{"compound": "Li7TaO6", "space_group": "R3", "system": "uniaxially strained by +4.5% along [0001]", "method": "LDA", "strain energy Es [meV per atom]": 8.236, "tension-positive uniaxial stress [GPa]": 6.830}
{"compound": "ordered Sn0.5Si0.5O2", "space_group": "Cmmm", "system": "uniaxially strained by +1.6% along [100]", "method": "PBEsol", "strain energy Es [meV per atom]": 2.964, "tension-positive uniaxial stress [GPa]": 6.278}
{"compound": "ordered Ga0.5Al0.5Sb", "space_group": "P3m1", "system": "-3% biaxial strain parallel to (11-20)", "method": "PET-OMat-S (machine-learned potential)", "strain energy Es [meV per atom]": 16.42, "average in-plane stress (σxx + σyy)/2 (tensile > 0) [GPa]": -2.840}
{"compound": "Sr2BiTaO6", "space_group": "R-3", "system": "+2% biaxial strain parallel to (0001)", "method": "PBEsol", "strain energy Es [meV per atom]": 9.713, "average in-plane stress (σxx + σyy)/2 (tensile > 0) [GPa]": 5.397}